Calculated properties

rhombohedral LaAlO3, vanadium at the Al position, total magnetic moment 0 μB for q = +2 and 1 μB for q = +1 | HISS (remark: such values missed their lab check) | vertical optical emission energy, conduction band to defect, charge +2 before capture 3.55 eV | vertical excitation energy from the defect level to the CBM, initial charge state +1 5.60 eV | E_em^vert (h⁺ capture, initial q = +1) 0.56 eV | vertical photoionization energy for hole emission from charge state +2 2.61 eV
4H-SiC [P63mc], Mg on Si's site next to interstitial C, on the quasi-cubic site of Si, net spin 0 μB at charge +2 and 1 μB at charge +1, in a metastable form at charge +1 | DFT-HSE06 (remark: the same atoms are lower as another defect; such energies were too low in their lab check) | vertical optical emission energy, conduction band to defect, charge +2 before capture 1.63 eV | vertical excitation energy from the defect level to the CBM, initial charge state +1 2.69 eV | E_em^vert (h⁺ capture, initial q = +1) 0.45 eV | vertical photoionization energy for hole emission from charge state +2 1.51 eV
monoclinic ZrO2 [P21/c], Ag on Zr's site, net spin 1 μB at charge +2 and 0 μB at charge +1, in a metastable form at charge +1 | DFT-HSE06 (remark: the same atoms are lower as another defect; such energies were too low in their lab check) | vertical optical emission energy, conduction band to defect, charge +2 before capture 3.79 eV
HfZrO4 [Pc], vacancy of Hf, net spin 1 μB at charge -1 and 0 μB at charge -2 | DD-r2SCAN (remark: such values missed their lab check) | vertical optical emission energy, conduction band to defect, charge -1 before capture 2.47 eV | vertical excitation energy from the defect level to the CBM, initial charge state -2 5.63 eV
rutile (TiO2), W(Ti), total magnetic moment 0 μB for q = +2 and 1 μB for q = +1 | DFT-HSE06 (remark: depends on the cell's size; the host also self-traps holes; such energies were too low in their lab check) | E_em^vert (h⁺ capture, initial q = +1) 2.02 eV
cubic MgO [Fm-3m], N(O), total magnetic moment 0 μB for q = +3 and 1 μB for q = +2 | HISS (remark: it has rearranged away from the named sites; a lower electronic state was found; one charge is never the lowest (negative U); such values missed their lab check) | vertical optical emission energy, conduction band to defect, charge +3 before capture 1.92 eV | vertical photoionization energy for hole emission from charge state +3 5.89 eV
α-Al2O3 [R-3c], C on Al's site, net spin 0 μB at charge +1 and 1 μB at charge 0 | DD-r2SCAN (remark: such values missed their lab check) | vertical optical emission energy, conduction band to defect, charge +1 before capture 2.46 eV | vertical excitation energy from the defect level to the CBM, initial charge state 0 6.81 eV | E_em^vert (h⁺ capture, initial q = 0) 3.34 eV | vertical photoionization energy for hole emission from charge state +1 7.69 eV
w-AlN, Re(Al), total magnetic moment 2 μB for q = +2 and 1 μB for q = +1 | DFT-r2SCAN (remark: such energies were too low in their lab check) | vertical optical emission energy, conduction band to defect, charge +2 before capture 2.27 eV | vertical excitation energy from the defect level to the CBM, initial charge state +1 3.70 eV | E_em^vert (h⁺ capture, initial q = +1) 1.21 eV | vertical photoionization energy for hole emission from charge state +2 2.64 eV
m-HfO2, nearest-neighbor C(O)–V(O) pair, on O bonded to 4 Hf at 2.20 Å on average and O bonded to 3 Hf at 2.08 Å on average, magnetization 1 μB per cell at charge +3 and 0 μB per cell at charge +2, not the lowest-energy form at charge +3 | DFT-r2SCAN (remark: it has rearranged away from the named sites; one charge is never the lowest (negative U); the host also self-traps holes; such energies were too low in their lab check) | E_em^vert (h⁺ capture, initial q = +2) 0.30 eV | vertical photoionization energy for hole emission from charge state +3 2.23 eV
bixbyite In2O3, nearest-neighbor Ga(In)–V(In) pair, on In bonded to 6 O at 2.19 Å on average and In bonded to 6 O at 2.19 Å on average, magnetization 1 μB per cell at charge -2 and 0 μB per cell at charge -3, not the lowest-energy form at charge -3 | DD-r2SCAN (remark: one charge is never the lowest (negative U); the host also self-traps holes; such values missed their lab check) | E_em^vert (h⁺ capture, initial q = -3) 1.44 eV
diamond cubic Si [Fd-3m], nearest-neighbor In(Si)–Pt(Si) pair, total magnetic moment 1 μB for q = 0 and 0 μB for q = -1 | DFT-r2SCAN (remark: such energies were too low in their lab check) | vertical optical emission energy, conduction band to defect, charge 0 before capture 0.07 eV | vertical excitation energy from the defect level to the CBM, initial charge state -1 0.34 eV | E_em^vert (h⁺ capture, initial q = -1) 0.43 eV | vertical photoionization energy for hole emission from charge state 0 0.70 eV
hexagonal La2O3 [P-3m1], Ge(La), total spin moment of 1 μB in the 0 charge state and 0 μB in the -1 charge state, with a metastable structure in the -1 charge state | DD-r2SCAN (remark: one charge is never the lowest (negative U); the host also self-traps holes; such values missed their lab check) | E_em^vert (h⁺ capture, initial q = -1) 1.67 eV | vertical photoionization energy for hole emission from charge state 0 5.29 eV
monoclinic Ga2O3, nearest-neighbor Sn(Ga)–V(O) pair, occupying the Ga(6 O, mean 2.00 Å) and O(4 Ga, mean 2.01 Å) sites, net magnetization 1 μB in charge state +2 and 0 μB in charge state +1, metastable configuration in charge states +2 and +1 | HISS (remark: one charge is never the lowest (negative U); the pair isn't bound at some charges; such values missed their lab check) | vertical optical emission energy, conduction band to defect, charge +2 before capture 0.85 eV | vertical excitation energy from the defect level to the CBM, initial charge state +1 3.65 eV
alpha-quartz SiO2, nearest-neighbor C(O)–P(Si) pair, total spin moment of 1 μB in the +2 charge state and 2 μB in the +1 charge state, with a metastable structure in the +1 charge state | DD-r2SCAN (remark: one charge is never the lowest (negative U); it has rearranged away from the named sites; the pair isn't bound at some charges; such values missed their lab check) | vertical optical emission energy, conduction band to defect, charge +2 before capture 2.22 eV | vertical excitation energy from the defect level to the CBM, initial charge state +1 7.79 eV | E_em^vert (h⁺ capture, initial q = +1) 2.80 eV | vertical photoionization energy for hole emission from charge state +2 8.37 eV
wurtzite GaN [P63mc], Fe on Ga's site next to Ge on Ga's site, net spin 5 μB at charge +1 and 4 μB at charge 0 | DD-r2SCAN (remark: such values missed their lab check) | vertical optical emission energy, conduction band to defect, charge +1 before capture 0.60 eV | vertical excitation energy from the defect level to the CBM, initial charge state 0 1.71 eV | E_em^vert (h⁺ capture, initial q = 0) 1.98 eV | vertical photoionization energy for hole emission from charge state +1 3.09 eV
β-Si3N4 [P63/m], C on N's site next to interstitial H, on the N site with 3 Si neighbours at a mean 1.73 Å, net spin 0 μB at charge +2 and 1 μB at charge +1, in a metastable form at charge +1 | HISS (remark: one charge is never the lowest (negative U); the pair isn't bound at some charges; such values missed their lab check) | vertical optical emission energy, conduction band to defect, charge +2 before capture 2.14 eV | vertical photoionization energy for hole emission from charge state +2 4.49 eV